First-principles data

SnSe, isolated sheet | PBE | EA: 3.40 eV
Hf2SSe3, sheet, +3% biaxial strain in its plane | PBE | EA: 4.95 eV
Al5InTe3Se3, isolated sheet, in-plane strain: +2%, biaxial | LDA (remark: doubtful) | EA: 3.93 eV
GeBiSbTe4, isolated sheet, in-plane uniaxial ε = +2%, ⊥ shortest lattice translation | HSE06 (remark: doubtful) | EA: 5.08 eV
SnPtS2Se2, isolated sheet | r2SCAN (remark: doubtful) | EA: 4.62 eV
BO2N, isolated sheet, in-plane uniaxial ε = -1%, ⊥ shortest lattice translation | rev-vdW-DF2 (remark: doubtful) | EA: 7.52 eV
MnI2, isolated sheet | r2SCAN (remark: not the ground state) | EA: 3.77 eV
WTe2, isolated sheet | r2SCAN | EA: 3.74 eV